Relaxed structures from a DFT study of interstitial B at the Si core of the basal 90° Shockley partial in SiC (P63mc)

They can include metastable forms and reference structures, such as a clean host or a free molecule. Learned potentials proposed many of the starting structures, and made any amorphous part.

The defect in the dipole's cell (BC448Si448, charge -1), relaxed in r2SCAN:
897
Lattice="19.5304 -20.1947 -1.4829 17.7455 20.1947 1.5496 0 0 12.3107" pbc="T T T"
C 7.016 -2.981 -0.082
Si 5.338 -2.254 -0.096
C 19.109 -17.97 0
Si 20.905 -17.345 -0.013
C 20.988 -15.451 0.005
C 15.686 -15.431 0.022
Si 17.46 -14.806 0.017
Si 22.779 -14.825 0.004
C 17.5 -12.911 0.027
C 22.817 -12.919 0.024
Si 15.735 -12.282 0.032
Si 21.043 -12.285 0.026
Si 26.39 -12.31 0.042
C 10.429 -10.422 0.033
C 15.736 -10.4 0.041
C 21.053 -10.39 0.038
C 26.4 -10.393 0.044
Si 13.962 -9.784 0.042
Si 19.273 -9.76 0.041
Si 24.62 -9.744 0.04
C 8.649 -7.956 0.007
C 24.615 -7.829 0.046
C 29.975 -7.821 0.049
Si 10.421 -7.361 0.04
Si 26.398 -7.173 0.045
C 26.379 -5.257 0.045
C 31.819 -5.317 0.041
Si 6.938 -4.855 -0.03
Si 28.173 -4.578 0.022
C 33.748 -2.812 0.024
C 28.157 -2.621 -0.009
Si 26.196 -2.07 0.037
Si 31.978 -2.142 0.021
C 25.746 -0.23 0.037
C 13.941 -7.904 0.053
C 19.25 -7.864 0.053
Si 15.695 -7.261 0.058
Si 21.022 -7.229 0.051
C 10.413 -5.511 0.061
C 15.643 -5.377 0.075
C 20.965 -5.338 0.059
Si 12.139 -4.821 0.08
Si 17.39 -4.728 0.071
Si 22.735 -4.688 0.054
C 12.083 -2.936 0.123
C 17.272 -2.836 0.084
C 22.611 -2.798 0.056
Si 15.478 -2.219 0.104
Si 20.785 -2.184 0.066
C 15.246 -0.334 0.129
C 20.55 -0.303 0.068
Si 18.754 0.322 0.084
Si 10.321 -2.409 0.152
Si 13.423 0.278 0.183
C 9.897 -0.576 0.448
C 8.311 -0.559 1.103
C 29.659 -0.265 1.245
Si 7.893 -2.393 1.443
C 2.942 -0.318 1.433
Si 4.765 0.293 1.377
C 4.944 2.185 1.44
Si 6.781 2.769 1.442
Si 18.245 -17.336 1.541
C 23.661 -15.469 1.538
Si 20.112 -14.813 1.547
Si 7.768 -7.354 1.54
C 7.782 -5.497 1.523
C 4.444 -2.877 1.455
Si 2.721 -2.214 1.465
Si 29.198 -2.11 1.496
Si 36.691 0.332 1.543
Si 31.395 0.379 1.545
C 6.823 4.678 1.495
C 12.207 9.78 1.548
Si 10.43 10.443 1.54
C 15.803 12.309 1.536
C 21.102 12.282 1.537
Si 17.587 12.931 1.533
Si 22.874 12.884 1.537
Si 12.245 12.977 1.532
C 17.651 14.823 1.518
C 22.912 14.762 1.516
Si 14.106 15.487 1.519
Si 19.44 15.451 1.51
C 19.564 17.348 1.485
Si 17.821 17.995 1.495
C 18.33 -15.443 1.552
Si 14.828 -14.786 1.565
C 14.856 -12.9 1.57
C 20.153 -12.913 1.562
C 25.49 -12.942 1.575
Si 13.089 -12.28 1.572
Si 18.383 -12.285 1.567
Si 23.714 -12.292 1.567
C 13.088 -10.411 1.578
C 18.389 -10.395 1.578
C 23.727 -10.386 1.577
Si 11.313 -9.812 1.574
Si 16.613 -9.767 1.582
Si 21.943 -9.752 1.578
Si 27.292 -9.741 1.586
C 11.302 -7.949 1.58
C 16.588 -7.877 1.594
C 21.928 -7.849 1.588
C 27.297 -7.814 1.585
Si 13.053 -7.302 1.593
Si 18.351 -7.243 1.594
Si 23.707 -7.204 1.586
Si 29.08 -7.163 1.585
C 13.018 -5.427 1.615
C 18.292 -5.355 1.606
C 23.664 -5.306 1.591
C 29.092 -5.226 1.575
Si 9.544 -4.92 1.601
Si 14.751 -4.754 1.618
Si 20.052 -4.712 1.601
Si 30.929 -4.661 1.577
Si 25.445 -4.637 1.587
C 14.649 -2.861 1.643
C 19.927 -2.82 1.608
C 31.01 -2.76 1.567
C 25.343 -2.739 1.59
Si 18.12 -2.201 1.621
Si 34.676 -2.184 1.561
Si 23.472 -2.148 1.595
C 17.905 -0.316 1.63
C 23.168 -0.277 1.597
C 34.89 -0.292 1.556
Si 21.387 0.338 1.606
Si 26.5 0.47 1.574
C 10.508 2.085 1.643
C 15.93 2.202 1.629
C 21.232 2.231 1.599
C 26.424 2.35 1.595
C 31.564 2.268 1.577
Si 12.301 2.77 1.637
Si 17.693 2.837 1.612
Si 22.973 2.876 1.59
Si 33.348 2.873 1.566
Si 28.167 2.955 1.589
C 12.235 4.674 1.595
C 17.609 4.727 1.591
C 22.913 4.762 1.583
C 28.179 4.826 1.584
Si 8.628 5.29 1.558
Si 14.019 5.333 1.591
Si 19.376 5.365 1.585
Si 24.66 5.426 1.58
Si 29.944 5.428 1.58
C 8.637 7.223 1.551
C 13.991 7.241 1.571
C 19.337 7.258 1.571
C 24.64 7.298 1.575
C 29.952 7.305 1.583
Si 12.204 7.867 1.564
Si 17.558 7.879 1.569
Si 22.868 7.891 1.571
Si 28.179 7.911 1.582
C 17.551 9.771 1.554
C 22.856 9.764 1.56
Si 15.777 10.408 1.55
Si 21.09 10.395 1.553
Si 26.398 10.374 1.569
C 9.559 -3.089 1.663
Si 12.866 -2.261 1.67
Si 16.097 0.309 1.656
C 12.574 -0.378 1.751
B 28.37 0.034 1.925
Si 10.704 0.185 1.886
Si 7.495 0.207 2.751
C 5.626 -0.36 2.886
Si 6.938 -4.855 3.047
C 7.016 -2.981 2.996
Si 5.339 -2.254 2.981
Si 2.082 0.321 2.981
C 7.688 2.106 2.97
C 2.248 2.213 3.002
Si 4.06 2.828 2.988
Si 5.933 5.336 3.036
Si 22.074 15.421 3.047
C 16.904 17.363 3.038
C 19.112 -17.97 3.075
Si 20.907 -17.345 3.063
C 20.989 -15.45 3.082
C 15.693 -15.426 3.101
Si 17.464 -14.803 3.095
Si 22.779 -14.825 3.081
C 17.501 -12.909 3.105
C 22.817 -12.919 3.101
Si 15.736 -12.28 3.109
Si 21.043 -12.285 3.103
Si 26.39 -12.309 3.12
C 10.428 -10.419 3.11
C 15.736 -10.399 3.118
C 21.053 -10.389 3.115
C 26.4 -10.392 3.122
Si 13.962 -9.783 3.119
Si 19.273 -9.76 3.119
Si 24.621 -9.742 3.118
C 8.648 -7.954 3.085
C 13.941 -7.903 3.13
C 19.25 -7.863 3.13
C 24.617 -7.825 3.124
C 29.974 -7.82 3.126
Si 10.421 -7.361 3.118
Si 15.695 -7.261 3.135
Si 21.022 -7.228 3.128
Si 26.401 -7.168 3.124
C 10.413 -5.511 3.139
C 20.966 -5.337 3.137
C 31.818 -5.318 3.118
C 26.385 -5.247 3.125
Si 17.39 -4.728 3.149
Si 22.736 -4.687 3.133
Si 28.182 -4.561 3.118
C 22.612 -2.795 3.138
C 33.742 -2.81 3.102
C 28.183 -2.568 3.108
Si 20.785 -2.183 3.146
Si 26.2 -2.05 3.133
Si 31.968 -2.148 3.111
C 32.221 -0.263 3.099
C 25.748 -0.207 3.147
Si 34.032 0.346 3.092
Si 23.986 0.371 3.14
C 34.205 2.237 3.1
C 23.842 2.265 3.131
Si 9.545 2.694 3.135
Si 20.347 2.851 3.14
Si 30.752 2.924 3.137
Si 25.552 2.967 3.129
C 9.528 4.629 3.114
C 14.932 4.711 3.134
C 20.269 4.739 3.126
C 25.538 4.831 3.116
C 30.808 4.804 3.122
Si 11.32 5.299 3.125
Si 16.707 5.354 3.127
Si 22.027 5.38 3.122
Si 27.299 5.452 3.119
C 11.31 7.222 3.105
C 16.669 7.252 3.11
C 21.993 7.267 3.112
C 27.294 7.318 3.117
Si 9.531 7.87 3.09
Si 14.884 7.874 3.107
Si 20.219 7.882 3.108
Si 25.519 7.905 3.114
C 9.538 9.792 3.079
C 14.882 9.773 3.091
C 20.207 9.767 3.094
C 25.511 9.769 3.107
Si 13.106 10.419 3.085
Si 18.439 10.403 3.09
Si 23.739 10.382 3.097
C 13.13 12.329 3.073
C 18.46 12.298 3.074
C 23.741 12.257 3.081
Si 14.923 12.946 3.072
Si 20.237 12.917 3.072
C 14.982 14.841 3.06
C 20.294 14.806 3.053
Si 16.784 15.466 3.054
C 15.643 -5.377 3.152
Si 12.139 -4.821 3.157
C 12.083 -2.936 3.2
C 17.272 -2.835 3.162
Si 10.321 -2.409 3.23
Si 15.478 -2.219 3.182
C 15.247 -0.334 3.207
C 20.549 -0.302 3.151
Si 18.754 0.323 3.164
C 13.24 2.171 3.187
C 18.593 2.216 3.152
C 28.983 2.416 3.193
Si 15.014 2.819 3.165
Si 13.423 0.278 3.261
C 9.897 -0.576 3.526
Si 28.613 0.65 3.698
C 8.311 -0.559 4.18
C 4.444 -2.876 4.533
Si 7.893 -2.393 4.521
Si 2.721 -2.214 4.542
C 2.941 -0.318 4.508
Si 4.765 0.293 4.454
C 4.943 2.185 4.517
Si 6.781 2.769 4.519
Si 18.256 -17.332 4.62
C 23.661 -15.469 4.616
C 18.336 -15.44 4.629
Si 14.835 -14.779 4.642
Si 20.115 -14.811 4.625
C 14.859 -12.894 4.648
C 20.155 -12.911 4.64
Si 18.385 -12.283 4.644
Si 23.715 -12.291 4.644
Si 7.768 -7.353 4.618
C 7.781 -5.497 4.601
Si 34.68 -2.185 4.638
C 34.897 -0.292 4.624
Si 36.695 0.332 4.614
Si 33.365 2.878 4.647
C 6.823 4.679 4.573
Si 8.628 5.291 4.635
C 8.637 7.223 4.629
C 13.991 7.241 4.648
C 19.337 7.258 4.649
Si 12.204 7.867 4.642
Si 17.558 7.879 4.646
Si 22.868 7.891 4.649
C 12.207 9.78 4.626
C 17.551 9.771 4.631
C 22.856 9.765 4.638
Si 10.43 10.444 4.617
Si 15.777 10.408 4.627
Si 21.089 10.395 4.631
Si 26.397 10.376 4.646
C 15.803 12.309 4.613
C 21.101 12.282 4.614
Si 17.587 12.931 4.61
Si 22.873 12.885 4.615
Si 12.245 12.977 4.61
C 17.65 14.824 4.595
C 22.912 14.762 4.593
Si 14.104 15.487 4.597
Si 19.44 15.451 4.587
C 19.563 17.348 4.561
Si 17.82 17.996 4.57
C 18.02 19.891 4.556
C 25.491 -12.942 4.652
Si 13.092 -12.274 4.651
C 13.088 -10.406 4.656
C 18.389 -10.394 4.655
C 23.727 -10.386 4.654
Si 11.312 -9.81 4.652
Si 16.613 -9.766 4.659
Si 21.943 -9.751 4.656
Si 27.292 -9.74 4.663
C 11.302 -7.947 4.657
C 16.587 -7.876 4.671
C 21.928 -7.848 4.665
C 27.298 -7.812 4.663
Si 13.053 -7.301 4.671
Si 18.351 -7.243 4.671
Si 23.708 -7.203 4.664
Si 29.081 -7.161 4.663
C 13.018 -5.426 4.692
C 18.293 -5.355 4.684
C 23.665 -5.306 4.669
C 29.097 -5.226 4.658
Si 9.544 -4.92 4.679
Si 14.751 -4.754 4.695
Si 20.052 -4.712 4.679
Si 30.933 -4.657 4.657
Si 25.446 -4.635 4.667
C 9.559 -3.089 4.741
C 14.649 -2.861 4.721
C 19.927 -2.82 4.687
C 31.018 -2.765 4.653
C 25.345 -2.741 4.67
Si 12.866 -2.261 4.748
Si 18.12 -2.201 4.7
Si 23.477 -2.146 4.677
Si 29.229 -2.042 4.673
C 17.906 -0.316 4.709
C 23.177 -0.274 4.685
Si 16.098 0.309 4.735
Si 21.393 0.339 4.689
Si 31.444 0.381 4.676
Si 26.536 0.584 4.687
C 10.508 2.085 4.721
C 15.93 2.202 4.707
C 21.234 2.232 4.68
C 31.597 2.27 4.662
C 26.379 2.446 4.687
Si 12.301 2.77 4.715
Si 17.694 2.838 4.69
Si 22.976 2.877 4.676
Si 28.131 3.058 4.712
C 12.235 4.674 4.673
C 17.609 4.727 4.669
C 22.915 4.763 4.663
C 28.166 4.897 4.678
Si 14.019 5.333 4.669
Si 19.376 5.365 4.663
Si 24.662 5.427 4.663
Si 29.944 5.448 4.663
C 24.641 7.3 4.654
C 29.954 7.32 4.662
Si 28.177 7.915 4.66
C 12.573 -0.378 4.829
C 29.706 -0.221 4.818
Si 10.704 0.185 4.963
Si 7.495 0.207 5.829
C 5.625 -0.36 5.963
C 7.687 2.106 6.048
Si 20.91 -17.344 6.142
Si 6.937 -4.854 6.125
C 7.015 -2.981 6.073
Si 5.338 -2.254 6.059
Si 2.083 0.321 6.058
C 2.249 2.214 6.079
Si 4.061 2.828 6.065
Si 5.933 5.336 6.113
Si 14.923 12.945 6.149
Si 20.236 12.917 6.149
C 14.983 14.84 6.136
C 20.294 14.806 6.13
Si 22.074 15.421 6.124
Si 16.785 15.465 6.131
C 16.907 17.362 6.114
C 19.119 -17.969 6.154
C 15.699 -15.422 6.177
C 20.991 -15.449 6.16
Si 17.468 -14.801 6.172
Si 22.781 -14.824 6.159
C 17.504 -12.907 6.182
C 22.818 -12.919 6.179
Si 15.738 -12.277 6.187
Si 21.044 -12.284 6.181
Si 26.391 -12.309 6.198
C 10.429 -10.414 6.191
C 15.737 -10.397 6.196
C 21.054 -10.389 6.193
C 26.401 -10.392 6.199
Si 13.963 -9.782 6.198
Si 19.273 -9.759 6.196
Si 24.621 -9.742 6.196
C 8.648 -7.953 6.163
C 13.941 -7.902 6.209
C 19.25 -7.863 6.208
C 24.617 -7.826 6.201
C 29.976 -7.821 6.203
Si 10.421 -7.36 6.196
Si 15.695 -7.261 6.213
Si 21.022 -7.228 6.206
Si 26.402 -7.168 6.202
C 10.413 -5.51 6.216
C 15.643 -5.377 6.23
C 20.966 -5.338 6.214
C 31.822 -5.319 6.196
C 26.387 -5.25 6.203
Si 12.139 -4.821 6.235
Si 17.39 -4.728 6.226
Si 22.736 -4.687 6.211
Si 28.184 -4.56 6.2
C 17.271 -2.836 6.239
C 22.613 -2.797 6.216
C 33.758 -2.817 6.182
C 28.18 -2.593 6.196
Si 20.787 -2.184 6.224
Si 26.217 -2.052 6.204
Si 31.992 -2.146 6.189
C 20.555 -0.303 6.231
C 32.305 -0.266 6.186
C 25.805 -0.211 6.222
Si 18.757 0.323 6.243
Si 34.073 0.346 6.176
Si 24.024 0.368 6.222
C 18.594 2.216 6.23
C 34.224 2.239 6.179
C 23.846 2.264 6.218
C 29.009 2.409 6.215
Si 9.544 2.694 6.213
Si 15.014 2.819 6.243
Si 20.348 2.851 6.219
Si 30.767 2.94 6.198
Si 25.548 2.981 6.231
C 9.528 4.629 6.192
C 14.932 4.711 6.212
C 20.269 4.739 6.204
C 25.534 4.846 6.213
C 30.816 4.819 6.197
Si 11.32 5.299 6.203
Si 16.707 5.354 6.205
Si 22.028 5.38 6.202
Si 27.289 5.482 6.213
C 11.31 7.223 6.182
C 16.669 7.253 6.188
C 21.993 7.268 6.19
C 27.289 7.34 6.203
Si 9.531 7.87 6.168
Si 14.884 7.874 6.185
Si 20.219 7.882 6.186
Si 25.515 7.913 6.195
C 9.538 9.793 6.156
C 14.883 9.773 6.169
C 20.207 9.767 6.172
C 25.508 9.775 6.186
Si 13.106 10.419 6.163
Si 18.439 10.403 6.168
Si 23.737 10.385 6.175
C 13.13 12.329 6.15
C 18.46 12.299 6.152
C 23.739 12.259 6.159
C 12.083 -2.935 6.278
Si 10.321 -2.409 6.308
Si 15.478 -2.219 6.259
C 15.246 -0.334 6.284
Si 13.423 0.278 6.339
Si 28.838 0.531 6.344
C 13.24 2.171 6.264
C 9.897 -0.575 6.603
C 8.31 -0.559 7.258
Si 4.765 0.293 7.532
C 4.444 -2.876 7.611
Si 7.893 -2.393 7.598
Si 2.721 -2.214 7.62
C 2.94 -0.318 7.587
C 4.943 2.185 7.595
Si 6.781 2.77 7.597
C 19.565 17.348 7.638
Si 17.822 17.995 7.648
C 18.023 19.891 7.631
Si 18.257 -17.332 7.698
C 23.662 -15.469 7.694
C 18.337 -15.439 7.708
Si 14.837 -14.776 7.717
Si 20.115 -14.811 7.703
C 14.861 -12.892 7.725
C 20.155 -12.911 7.717
C 25.491 -12.942 7.73
Si 13.092 -12.275 7.728
Si 18.385 -12.283 7.723
Si 23.715 -12.291 7.722
C 13.089 -10.407 7.735
C 18.39 -10.394 7.734
C 23.727 -10.386 7.732
Si 11.313 -9.81 7.732
Si 16.613 -9.767 7.738
Si 21.943 -9.752 7.734
Si 27.293 -9.741 7.741
C 11.302 -7.947 7.736
C 16.587 -7.876 7.75
C 21.928 -7.849 7.743
C 27.299 -7.814 7.74
Si 7.768 -7.353 7.696
Si 13.054 -7.301 7.75
Si 18.351 -7.243 7.749
Si 23.708 -7.203 7.742
Si 29.083 -7.163 7.741
C 7.781 -5.497 7.679
C 23.665 -5.307 7.746
C 29.101 -5.233 7.734
Si 30.936 -4.656 7.734
Si 25.447 -4.634 7.742
C 31.025 -2.763 7.726
C 25.348 -2.74 7.741
Si 34.69 -2.186 7.717
Si 29.237 -2.027 7.731
C 34.923 -0.294 7.708
Si 36.708 0.333 7.696
Si 31.481 0.382 7.729
C 31.609 2.278 7.727
C 26.433 2.392 7.747
Si 33.374 2.883 7.72
Si 28.163 3.033 7.747
C 6.823 4.679 7.65
C 17.609 4.727 7.746
C 22.913 4.762 7.744
C 28.176 4.885 7.74
Si 8.628 5.291 7.713
Si 14.018 5.333 7.746
Si 19.376 5.365 7.741
Si 24.657 5.433 7.748
Si 29.948 5.452 7.736
C 8.637 7.223 7.706
C 13.991 7.241 7.726
C 19.337 7.258 7.727
C 24.637 7.305 7.737
C 29.955 7.324 7.738
Si 12.204 7.867 7.719
Si 17.558 7.88 7.724
Si 22.866 7.894 7.729
Si 28.178 7.922 7.741
C 12.207 9.78 7.703
C 17.551 9.771 7.709
C 22.854 9.767 7.716
Si 10.431 10.444 7.695
Si 15.777 10.408 7.705
Si 21.089 10.396 7.709
Si 26.397 10.378 7.725
C 15.803 12.309 7.69
C 21.101 12.283 7.692
Si 17.587 12.931 7.688
Si 22.873 12.886 7.693
Si 12.246 12.977 7.688
C 17.651 14.823 7.672
C 22.911 14.763 7.671
Si 14.109 15.485 7.675
Si 19.441 15.451 7.665
C 13.018 -5.426 7.77
C 18.292 -5.356 7.761
Si 9.544 -4.92 7.757
Si 14.751 -4.754 7.773
Si 20.051 -4.713 7.756
C 9.559 -3.089 7.819
C 14.648 -2.861 7.798
C 19.926 -2.821 7.763
Si 12.866 -2.261 7.826
Si 18.12 -2.201 7.777
Si 23.485 -2.149 7.752
C 17.905 -0.317 7.785
C 23.199 -0.277 7.759
C 29.751 -0.2 7.752
Si 16.097 0.309 7.812
Si 21.407 0.339 7.765
Si 26.72 0.526 7.751
C 10.508 2.085 7.799
C 15.93 2.202 7.785
C 21.235 2.231 7.759
Si 12.301 2.77 7.792
Si 17.694 2.838 7.768
Si 22.977 2.873 7.756
C 12.235 4.674 7.75
C 12.573 -0.378 7.906
Si 10.704 0.185 8.041
Si 7.494 0.207 8.907
C 5.625 -0.36 9.041
Si 5.338 -2.254 9.137
Si 2.085 0.322 9.139
C 7.687 2.106 9.126
Si 4.061 2.828 9.144
C 19.114 -17.969 9.235
Si 20.908 -17.344 9.221
C 20.989 -15.45 9.238
Si 17.466 -14.803 9.249
Si 22.78 -14.825 9.237
C 8.649 -7.954 9.241
Si 6.937 -4.855 9.203
C 7.015 -2.981 9.151
Si 28.839 0.547 9.176
C 2.25 2.214 9.159
Si 5.933 5.336 9.191
Si 9.531 7.87 9.245
C 9.538 9.792 9.234
C 14.883 9.772 9.246
Si 13.106 10.418 9.241
Si 18.439 10.403 9.246
C 13.131 12.328 9.228
C 18.46 12.299 9.23
C 23.74 12.258 9.236
Si 14.924 12.944 9.227
Si 20.236 12.917 9.227
C 14.985 14.837 9.215
C 20.294 14.806 9.208
Si 22.074 15.421 9.202
Si 16.787 15.464 9.209
C 16.914 17.36 9.193
C 15.696 -15.425 9.253
C 17.502 -12.908 9.26
C 22.818 -12.919 9.257
Si 15.737 -12.279 9.265
Si 21.044 -12.285 9.259
Si 26.391 -12.31 9.275
C 10.429 -10.42 9.268
C 15.737 -10.398 9.275
C 21.053 -10.39 9.27
C 26.401 -10.393 9.277
Si 13.963 -9.783 9.277
Si 19.273 -9.76 9.275
Si 24.621 -9.743 9.273
C 13.941 -7.903 9.287
C 19.249 -7.864 9.286
C 24.617 -7.827 9.279
C 29.977 -7.824 9.28
Si 10.421 -7.36 9.274
Si 15.695 -7.261 9.291
Si 21.022 -7.229 9.284
Si 26.401 -7.169 9.278
C 10.413 -5.51 9.294
C 15.642 -5.377 9.308
C 20.965 -5.339 9.292
C 26.386 -5.252 9.278
C 31.823 -5.319 9.274
Si 12.139 -4.821 9.313
Si 17.39 -4.728 9.304
Si 22.735 -4.689 9.286
Si 28.185 -4.563 9.268
C 17.271 -2.836 9.317
C 22.611 -2.799 9.288
C 33.761 -2.818 9.259
C 28.179 -2.597 9.254
Si 15.478 -2.22 9.337
Si 20.786 -2.186 9.299
Si 26.216 -2.057 9.28
Si 31.995 -2.145 9.259
C 20.554 -0.304 9.301
C 32.321 -0.268 9.252
C 25.827 -0.223 9.296
Si 18.756 0.322 9.317
Si 34.083 0.346 9.25
Si 24.043 0.359 9.296
C 13.24 2.171 9.342
C 18.594 2.216 9.307
C 34.226 2.24 9.256
C 23.858 2.257 9.29
C 29.025 2.418 9.265
Si 9.544 2.694 9.291
Si 15.014 2.819 9.32
Si 20.347 2.851 9.296
Si 30.775 2.944 9.263
Si 25.572 2.952 9.283
C 9.528 4.629 9.27
C 14.931 4.711 9.289
C 20.268 4.739 9.282
C 25.542 4.826 9.281
C 30.822 4.823 9.27
Si 11.32 5.299 9.281
Si 16.706 5.354 9.282
Si 22.026 5.38 9.279
Si 27.296 5.466 9.279
C 11.311 7.222 9.26
C 16.669 7.252 9.265
C 21.992 7.268 9.268
C 27.291 7.329 9.278
Si 14.884 7.874 9.262
Si 20.218 7.882 9.264
Si 25.517 7.91 9.274
C 20.207 9.767 9.25
C 25.51 9.773 9.264
Si 23.738 10.384 9.253
C 12.083 -2.935 9.356
Si 10.321 -2.409 9.385
C 15.246 -0.334 9.362
Si 13.423 0.278 9.416
C 9.897 -0.575 9.681
C 8.311 -0.559 10.336
C 29.712 -0.205 10.644
Si 4.765 0.293 10.611
C 4.444 -2.877 10.689
Si 7.893 -2.393 10.676
Si 2.721 -2.214 10.699
C 2.941 -0.318 10.667
C 4.944 2.185 10.673
Si 6.781 2.77 10.675
C 6.823 4.679 10.728
C 22.912 14.762 10.749
Si 19.441 15.451 10.743
C 19.566 17.348 10.717
Si 17.823 17.995 10.727
C 18.026 19.891 10.716
Si 18.247 -17.334 10.777
C 23.661 -15.469 10.772
C 18.332 -15.442 10.786
Si 14.83 -14.786 10.794
Si 20.112 -14.812 10.781
C 14.857 -12.9 10.802
C 20.154 -12.913 10.795
C 25.491 -12.942 10.808
Si 13.089 -12.281 10.806
Si 18.384 -12.285 10.801
Si 23.714 -12.292 10.8
C 13.088 -10.412 10.813
C 18.389 -10.395 10.812
C 23.726 -10.387 10.81
Si 11.313 -9.812 10.808
Si 16.613 -9.767 10.816
Si 21.943 -9.752 10.811
Si 27.292 -9.741 10.818
C 11.302 -7.949 10.813
C 16.587 -7.877 10.828
C 21.927 -7.85 10.82
C 27.298 -7.815 10.818
Si 7.768 -7.354 10.773
Si 13.053 -7.302 10.827
Si 18.351 -7.243 10.827
Si 23.706 -7.206 10.819
Si 29.083 -7.166 10.816
C 7.781 -5.497 10.756
C 13.018 -5.427 10.848
C 18.292 -5.356 10.839
C 23.661 -5.31 10.823
C 29.099 -5.238 10.807
Si 9.543 -4.92 10.834
Si 20.051 -4.713 10.833
Si 30.933 -4.657 10.809
Si 25.442 -4.641 10.816
C 19.926 -2.821 10.84
C 25.338 -2.751 10.815
C 31.018 -2.762 10.799
Si 23.477 -2.151 10.824
Si 34.686 -2.185 10.795
Si 29.226 -2.038 10.762
C 23.177 -0.28 10.824
C 34.912 -0.292 10.794
Si 21.395 0.337 10.835
Si 36.702 0.333 10.778
Si 31.458 0.379 10.759
C 21.236 2.23 10.833
C 31.602 2.273 10.797
C 26.431 2.384 10.82
Si 17.693 2.837 10.845
Si 22.981 2.873 10.824
Si 33.368 2.88 10.795
Si 28.166 3.018 10.799
C 12.235 4.674 10.828
C 17.608 4.727 10.824
C 22.915 4.76 10.818
C 28.178 4.869 10.812
Si 8.628 5.291 10.791
Si 14.018 5.333 10.824
Si 19.375 5.365 10.818
Si 24.664 5.42 10.818
Si 29.949 5.444 10.809
C 8.637 7.223 10.784
C 13.991 7.24 10.804
C 19.336 7.258 10.804
C 24.641 7.295 10.812
C 29.955 7.317 10.815
Si 12.204 7.867 10.797
Si 17.557 7.88 10.802
Si 22.869 7.89 10.806
Si 28.179 7.913 10.818
C 12.208 9.779 10.781
C 17.55 9.771 10.787
C 22.856 9.764 10.793
Si 10.431 10.443 10.772
Si 15.777 10.408 10.783
Si 21.09 10.395 10.787
Si 26.398 10.376 10.803
C 15.803 12.309 10.769
C 21.101 12.282 10.77
Si 17.587 12.931 10.766
Si 22.873 12.885 10.771
Si 12.246 12.977 10.765
C 17.651 14.822 10.751
Si 14.11 15.484 10.753
Si 14.751 -4.754 10.851
C 9.559 -3.089 10.896
C 14.649 -2.861 10.876
Si 12.866 -2.261 10.903
Si 18.12 -2.201 10.854
C 17.905 -0.316 10.861
Si 16.097 0.309 10.889
Si 26.65 0.517 10.863
C 10.508 2.085 10.876
C 15.929 2.202 10.862
Si 12.301 2.77 10.87
C 12.573 -0.378 10.984
Si 10.704 0.185 11.119
Si 7.495 0.207 11.985
C 5.626 -0.36 12.119
Si 28.829 0.507 12.06
Si 2.083 0.321 12.217
C 7.687 2.106 12.203
C 2.248 2.214 12.237
Si 4.06 2.828 12.222
C 32.261 -0.259 12.327
Si 34.049 0.346 12.327
C 34.209 2.238 12.336
C 29.003 2.363 12.327
Si 30.758 2.923 12.335
C 9.528 4.628 12.347
C 30.81 4.804 12.346
Si 5.933 5.336 12.269
C 11.31 7.222 12.338
C 16.669 7.252 12.343
C 21.992 7.267 12.344
Si 9.531 7.87 12.323
Si 14.884 7.874 12.34
Si 20.218 7.882 12.341
Si 25.52 7.904 12.349
C 9.538 9.792 12.312
C 14.883 9.773 12.324
C 20.207 9.767 12.328
C 25.512 9.768 12.341
Si 13.106 10.418 12.319
Si 18.439 10.403 12.323
Si 23.739 10.381 12.331
C 13.13 12.329 12.307
C 18.46 12.298 12.308
C 23.741 12.256 12.314
Si 14.923 12.945 12.306
Si 20.237 12.917 12.305
C 14.984 14.839 12.294
C 20.294 14.806 12.286
Si 22.074 15.421 12.28
Si 16.786 15.465 12.288
C 16.911 17.361 12.272
Si 23.992 0.364 12.359
C 13.24 2.171 12.42
C 18.593 2.216 12.384
C 23.853 2.26 12.365
Si 9.545 2.694 12.369
Si 15.014 2.819 12.398
Si 20.347 2.851 12.371
Si 25.572 2.948 12.357
C 14.931 4.711 12.367
C 20.268 4.738 12.358
C 25.544 4.818 12.359
Si 11.32 5.299 12.358
Si 16.706 5.354 12.36
Si 22.026 5.379 12.354
Si 27.303 5.445 12.358
C 27.295 7.314 12.357
C 18.022 19.891 13.796
